compound; symmetry; system; theory; remark; result
La-doped monoclinic ZrO2 (P21/c) with La on 12.5% of cation sites and charge-compensating vacancies on 3.12% of O sites; -; Zr28La4O62 SQS supercell, one configuration, matched to the polar phase's (001) plane at +2% biaxial strain, own lowest-energy orientation; r²SCAN+rVV10; -; d_mean(La), bond length 2.398 angstrom
amorphous SiO2 with a surface F coverage of 4.1 nm⁻²; -; etch step (*O)3SiF + COF2(g) → (*O)2SiF2 + *OCOF (COF2 breaking the Si-O back bond), site: Si, initial bonds: F 1.56 Å, O 1.61 Å, O 1.62 Å, O 1.64 Å, bond broken: 1.64 Å, cell area: 1.45 nm²; RPBE//r²SCAN+rVV10; "r2SCAN+rVV10 missed its lab check on barriers; one patch of a glass that a learned potential made; one site of one small amorphous model; the surface is metastable, as it has a lower form"; "E_act (adsorbed reactants → TS) 1.88 eV; TS energy relative to isolated reactants 2.30 eV; back-reaction barrier 3.50 eV; largest energy rise from any state to a later one on the reaction profile (overall barrier) 2.30 eV"
wurtzite aluminium nitride; P63mc, #186; Ti incorporated on the Al sublattice paired with Y incorporated on the Al sublattice (TiAl–YAl), charge 0, spin 1/2, about Cs symmetry, nucleus: Al with 4 N at 1.87 to 1.91 Å, 2.95 Å from the atom with the most spin, mean of 2 alike; PBEsol on HSE06 geometries; -; "e²qQ/h of ²⁷Al -2.79 MHz; spin density integrated over the atom's Voronoi cell 0.006 electrons"
rhombohedral diantimony tritelluride; -; Rh incorporated on the Sb sublattice (RhSb); DD-RSH-CAM; -; "distance between Rh and its nearest neighbor Te in the 0 charge state 2.67 angstrom; Δr(Rh) from the lattice site, q = 0 0.34 angstrom"
amorphous InGaZnO_x (In/Ga/Zn molar ratio 1/4/1); -; "Zn atom (bonded to 4 O; 2.59 Å from the defect) at interstitial H (charge -1; as H on metal; nearest metals Ga at 1.7 Å, Zn at 1.9 Å, Zn at 2.6 Å, Ga at 3.1 Å and Ga at 3.3 Å)"; r²SCAN; "not checked against measurements; a learned potential made the glass; usually not the lowest form at this charge; without the cell's charged background, about 0.2 eV higher per unit of positive charge; with the core hole its sign may differ"; "initial-state Zn 1s core-level binding energy shift relative to the Zn average in the defect-free film 0.28 eV; change in the atom's initial-state Zn 1s binding energy on introducing the defect 0.34 eV"
O2 adsorbed on bare α-Al2O3(1-102); -; coverage 0.82 per nm², intact; ωB97M-V//r²SCAN+rVV10; not checked against measurements; adsorption energy (negative if bound) -0.28 eV
adsorbate-free Si(111) 2×2 reconstruction with adatoms and rest atoms; -; etch step XeF2(g) → F (on 1 Si) + XeF (on 1 Si) (XeF2 breaking its Xe-F bond), surface area of 1.54 nm² per cell; r²SCAN+rVV10; not checked against measurements; reaction energy referenced to the separated reactants -4.20 eV
zinc-blende GaP; F-43m; Cd on Ga's site next to Mg on Ga's site, in its lowest form at each charge; HSE06; "a doubtful electronic state; not checked against measurements"; "change in defect formation energy at -1.5% volumetric strain under hydrostatic deformation, charge state 0 130 meV; change in defect formation energy at +1.5% volumetric strain under hydrostatic deformation, charge state 0 -128 meV; ΔE_f at -2% biaxial strain in the (001) plane, lowest-energy defect orientation, q = 0 3 meV; E_form(ε = -1%) − E_form(ε = 0), uniaxial σ ∥ [110], q = 0, lowest-energy orientation -76 meV; E_form(ε = +1%) − E_form(ε = 0), uniaxial σ ∥ [110], q = 0, lowest-energy orientation -92 meV"
a free-standing (100) film of 6 cation layers cut from polar orthorhombic (Pca21) HfO2; -; polar axis c, 1×2 cell, bare, doped with 1 Be for Hf and 1 O vacancy per 51 Å² cell, dopants in the outermost cation layer; r²SCAN on r²SCAN+rVV10 geometries; "not checked against measurements; the doped film is only metastable"; "ΔE_sol per Be, B4 BeO → m-HfO2 0.268 eV per Be; ΔE_vac(doped) − ΔE_vac(undoped) with ΔE_vac taken as dopant-side face minus far face 0.05 eV"
a-HfAl2O5; -; one triplet O2 molecule, at one cell's bottleneck, in a ring of 4 Al, 1 Hf and 5 O atoms, centred 1.74 Å from the nearest atom of the undisturbed glass, closest contact O to O 2.27 Å, at the transition state; r²SCAN+rVV10; "a learned potential made the glass; the search can miss sites where the gas takes an electron or reacts; for the intact gas, which may also react with the glass"; "molecular Bader charge -0.28 e; fraction of the free-molecule spin retained on the molecule 0.86; molecular bond length 1.251 angstrom; maximum displacement magnitude among the glass matrix atoms 0.53 angstrom; ΔE_strain of the amorphous host 1.17 eV"
CH3CH adsorbed on Al/Ru-terminated RuAl(110); -; -; rev-vdW-DF2; "this method missed its lab check; some starts fell apart, so it may be short-lived"; formation energy w.r.t. CH4(g) + H2(g) 1.14 eV
rock-salt SrO with 4 Mg for Sr in 16 formula units; -; one quasi-random cell, stress-free, space group P1, pseudocubic axes a ≤ b ≤ c; PBEsol on r²SCAN+rVV10 geometries; not checked against measurements; "average a-axis dynamical effective charge of magnesium 2.04 e; average Z*_bb(Mg) 2.09 e; mean Born effective charge Z*_cc of Mg 2.01 e; average a-axis dynamical effective charge of strontium 2.48 e; average Z*_bb(Sr) 2.42 e; mean Born effective charge Z*_cc of Sr 2.42 e"
Cl-terminated Si0.5Ge0.5(100)-(2×1) (one Cl per dimer atom); -; "Si atom (in SiH3; bonded to 3 H, and to Ge of the surface) of reacted Si2H6 (split into ClH3Si (with Cl from the slab, with no bond to the surface) and SiH3 (on Ge)), at a coverage of 0.82/nm²"; r²SCAN on r²SCAN+rVV10 geometries; "one random arrangement of the alloy; other products may be lower"; "ground-state Bader charge of Si 2.21 e; final-state Bader charge of Si, including the core-hole charge 1.11 e; increase in the adsorbate's Bader electron population with the core hole (an overestimate of the charge transfer) 0.85"
AlH2(iPr-amd) adsorbed on Al-terminated NiAl(100); -; iPr-amd: N,N'-diisopropylacetamidinate; rev-vdW-DF2; some starts fell apart, so it may be short-lived; "shortest adsorbate-surface Al-Al bond length 2.54 angstrom; minimum adsorbate–surface C–Al distance 2.12 angstrom; minimum adsorbate–surface N–Al distance 2.02 angstrom; minimum adsorbate–surface H–Al distance 1.72 angstrom; d_max(C-C) within the adsorbate 1.54 angstrom; d_max(C-N) within the adsorbate 1.55 angstrom"
zinc-blende gallium monoarsenide; -; N incorporated on the As sublattice paired with Sn incorporated on the Ga sublattice (NAs–SnGa), charge -1, C3v symmetry, local vibrational mode: the only one, 2-fold degenerate; r²SCAN; -; "kinetic energy distribution (KED) fraction for the N atom in the defect 0.91; fraction of the mode's kinetic energy on a Ga atom 1.93 Å from the defect's N atom (largest fraction among 3 such atoms) 0.03; 2nd largest fractional contribution to the mode kinetic energy among the 3 Ga neighbours 1.93 Å away from the N of the defect 0.03; kinetic energy fraction of the mode localised on the 3rd largest contributor of the 3 Ga neighbours at 1.93 Å from the defect N 0.03"
one Cl atom on free-standing monolayer 1H-MoS2 with one S vacancy in the upper face; -; at the transition state for passing through; HSE06-D3(BJ) on r²SCAN+rVV10 geometries; "bonds of the sheet break open; new bonds form within the sheet; the guest pulls one of the sheet's atoms from its place"; "magnetic moment from the integrated net spin density 1 μ_B; largest absolute site moment pointing against the main moment, in its PAW sphere 0.22 μ_B; max. local moment magnitude (PAW sphere) 1.04 μ_B; theoretical Γ-point band gap (80-atom sheet supercell) 1.10 eV"
ordered Hf0.5Zr0.5O2; Pc, #7; Ag incorporated on the Hf sublattice (AgHf), polar orthorhombic phase, Hf and Zr in alternate (001) planes, charge 0, spin 1/2, about C1 symmetry, nucleus: Hf with 7 O at 2.09 to 2.25 Å, 3.79 Å from the atom with the most spin; HSE06; -; "spin density integrated over the atom's Voronoi cell 0.001 electrons; atomic d spin population ρ_d (PAW sphere) 0.001 electrons"
oxygen interstitial (O_i) in amorphous In-Ga oxide with In:Ga = 2:1; -; where the defect of charge 0 is a peroxide species, first O coordinated to Ga at 2.07 Å and In at 2.31 and 2.55 Å, second to In at 2.14 and 2.19 Å; HISS; "a learned potential made the glass; not checked against measurements, and a related check on crystals missed; a single hole may be bound too weakly; one site in one model"; effective correlation energy U_eff -1.10 eV
the reaction CH3CH2OH* → CH3CHOH* + H* on Ru(0001) precovered with 1.3 dmbd per nm²; -; 1.59 nm² cell, dmbd: 2,3-dimethylbutadiene; optB88-vdW//rev-vdW-DF2; "the same calculation in rev-vdW-DF2 missed its lab check on clean surfaces' barriers; the clean surface's cell may differ in width"; E_TS(covered) − E_TS(clean), both relative to the gas phase 0.16 eV
HfO2(-111) (monoclinic, hydroxylated, terminal OH 2.3/nm², bridging OH 2.3/nm²); -; band of the antisymmetric Ru-C stretch of CH bonded to two C and Ru (one mode per cell) at the reacting site after the step O-H* + Ru(EtCp)(dmpd) → O-Ru(EtCp)* + Hdmpd (dmpd = 2,4-dimethylpentadienyl), in-plane cell area of 1.3 nm²; PBEsol; "not checked against measurements; the product may have lower forms"; infrared intensity per cell for polarization perpendicular to the surface 0.3 km/mol
wurtzite gallium mononitride; -; S incorporated on the N sublattice paired with a vacant Ga site (SN–VGa), charge -1, C1 but nearly Cs symmetry, atom: the defect's S, with 3 Ga as neighbours; r²SCAN; -; "highest single-atom vibrational wavenumber with all other atoms frozen 369 1/cm; Einstein-oscillator wavenumber ν̃_E for one atom vibrating along its second-stiffest axis in an otherwise rigid lattice 350 1/cm; ν̃_E (softest axis, all other atoms fixed) 281 1/cm"
amorphous InGaZnO_x (In/Ga/Zn molar ratio 1/3/6); -; "O atom (bonded to 3 Zn; 3.19 Å from the defect) at an O vacancy holding one H (charge -1; as H on metal; the missing O was bonded to 1 Ga and 3 Zn; nearest metals Zn at 1.9 Å, Zn at 2.0 Å, Ga at 2.1 Å, Zn at 2.7 Å and Ga at 2.8 Å)"; r²SCAN; "not checked against measurements; a learned potential made the glass; metals trap two of the electrons, and in HSE06 such forms are almost never as stable as charge +1; without the cell's charged background, about 0.2 eV higher per unit of positive charge; with the core hole its sign may differ"; "initial-state O 1s core-level binding energy shift relative to the O average in the defect-free film -0.55 eV; change in the atom's initial-state O 1s binding energy on introducing the defect 0.28 eV"
amorphous InGaZnO4 quenched at 3 K/ps; -; "O atom (bonded to 3 In and 1 Ga; 2.53 Å from the defect) at an O vacancy with one H 2.4 Å away (charge -1; as H on metal; the missing O was bonded to 2 Ga and 1 Zn; the metals nearest to the vacant site are Zn at 1.4 Å, Ga at 1.4 Å, Ga at 2.0 Å, Zn at 3.4 Å and Zn at 3.7 Å)"; r²SCAN; "such values missed their lab check; a learned potential made the glass; it may ionize in a larger cell; metals trap two of the electrons, and in HSE06 such forms are almost never as stable as charge +1"; "electric quadrupole coupling constant C_Q of the O-17 nucleus -1.57 MHz; EFG asymmetry parameter η 0.87"
reactant complex of the gas-phase ligand exchange Ni(acac)2 + Al(CH3)2Cl → Ni(acac)Cl + Al(acac)(CH3)2; -; "triplet; acac: acetylacetonate"; ωB97X-D3(BJ); -; "distance between the Ni and O atoms whose bond is broken in the reaction 2.00 angstrom; Ni–O Mayer BO (bond cleaved in the reaction) 0.73; distance between the Al and Cl atoms whose bond is broken in the reaction 2.15 angstrom; Al–Cl Mayer BO (bond cleaved in the reaction) 1.06; r(Ni–Cl) for the bond made in the reaction 4.45 angstrom; MBO of the Ni–Cl bond that forms in the reaction 0.00"
the aqueous oxidation of the Si-Si bond of SiH-Si at a corner of a ten-atom cage cut from silicon and capped with H, as on a (111) face (a cluster model of silicon) by peracetic acid with HF; -; 3 further explicit waters, etchant at 1 mol/L, its parts already together, multistep oxidation; r²SCAN-D4/SMD//B3LYP-D4; "this method missed its lab check; in ωB97M-V/SMD it lies below a neighboring minimum, so is no barrier from that side"; Gibbs free energy of the first transition state (Si-O bond formation and H transfer) relative to the separated reactants at 25 °C 99.7 kJ mol⁻¹
amorphous InGaZnO_x (In/Ga/Zn molar ratio 2/1/1); -; "O atom (bonded to 3 In; 2.97 Å from the defect) at an O vacancy (charge +2; the missing O was bonded to 2 In, 1 Ga and 1 Zn; nearest metals In at 2.1 Å, Ga at 2.4 Å, In at 2.7 Å, Zn at 2.7 Å and In at 3.5 Å)"; r²SCAN; "such values missed their lab check; a learned potential made the glass"; "electric quadrupole coupling constant C_Q of the O-17 nucleus 4.89 MHz; EFG asymmetry parameter η 0.22"
β-Si3N4(10-10) terminated with 4.5 NH2 and 4.5 NH groups per nm²; -; reaction N-H* + WF6 → N-WF5* + HF (first ligand exchange), in-plane supercell area of 1.32 nm²; HSE06-D3(BJ)//r²SCAN+rVV10 with a ωB97M-V cluster correction; "r2SCAN+rVV10 missed its lab check on barriers; other bonds change too"; "E_act (adsorbed reactants → TS) 1.03 eV; TS energy relative to isolated reactants -0.24 eV; activation barrier for the reverse reaction, starting from the adsorbed products 1.28 eV; effective barrier with desorption included (largest climb from any state to a later one along the reaction path) 1.03 eV"
the Σ99 (771)[1-10] symmetric tilt grain boundary in rock-salt MgO; -; -; r²SCAN; "not checked against measurements; a lower structure may exist; may depend on the cell's size"; work of separation W_sep to relaxed, clean crystal surfaces 3.95 J m-2
pristine TiN(100); -; C atom (bonded to 3 H and Al) of intact adsorbed AlMeCl2, at a coverage of 0.86/nm²; PBEsol ΔSCF on r²SCAN+rVV10 geometries; not checked against measurements; core-level C 1s binding-energy shift (relative to C bonded to 3 H and Al in gaseous AlMeCl2, after adding the adsorbate-free surface's work function) -3.09 eV
interstitial H near the interface of SiO2 on relaxed Si0.25Ge0.75(001); -; depth 0.6 Å in Si0.25Ge0.75 (interface 2), 2-fold Si coordination for q = +1, 1-fold for q = -1; HISS; "one site in one model; shallow levels aren't counted; its rebonding leaves an atom further out short of a bond"; "stable charge state at the VBM of Si0.25Ge0.75 1 e; stable charge state for the Fermi level at the Si0.25Ge0.75 conduction band minimum -1 e"
wurtzite zinc monoxide; P63mc, #186; Ir incorporated on the Zn sublattice (IrZn), charge 0, spin 3/2, about C3v symmetry, nucleus: Ir with 4 O at 2.13 to 2.15 Å, part of the defect and with the most spin; HSE06; "transition-metal guests' couplings missed their lab check; much of the isotropic part may be the PAW potential's error; the PAW potential made test molecules' isotropic parts too large; the orbital term is left out, and may be large; the isotropic part lacks core polarization; in a test radical the isotropic part was over 25% off the all-electron value"; ¹⁹³Ir isotropic hyperfine parameter a -95.0 MHz
zircon-type hafnium(IV) silicate; -; B incorporated on the Si sublattice paired with N incorporated on the O sublattice (BSi–NO), charge +3, spin 1/2, about C1 symmetry, nucleus: O with 1 B at 1.41 Å and 2 Hf at 2.13 to 2.34 Å, 2.58 Å from the atom with the most spin; r²SCAN on HSE06 geometries; in a test radical the isotropic part was over 25% off the all-electron value; "¹⁷O isotropic hyperfine coupling constant -1.28 MHz; anisotropic ¹⁷O hyperfine coupling constant b (A∥ = a + 2b) -2.08 MHz"